## CaRuZn2 in P4/mmm
WC results
heat of formation: -0.1 eV/atom

## BaScPd2Ga2 in P-3m1
DFT (r2SCAN) results
room-temperature resistivity: 48 uOhm cm